tetragonal LaRhCoAs2 (P4/nmm), arsenic-site gallium (5-fold site), Ga doping level: 25% by r2SCAN → N(E) within ~0.4 eV of EF 0.495 states/eV per atom